DFT results

Compound	Space group	Method	Calculated band gap [eV]
CrTi4TaO12	No. 65	HSE06	3.29